First-principles data

crystal & case & method & remark & shortest N-Rh distance [Å] & Bader charge of the N solute [e] & expansion normal to the boundary, relative to the clean one [Å] \\
\hline
N at the grain boundary of a Σ3 (112)[1-10] symmetric tilt bicrystal of fcc Rh & interstitial impurity, 5.65 impurity atoms per nm² & r2SCAN meta-GGA & the solute changed the boundary's structure & 1.99 & -0.83 & 0.30 \\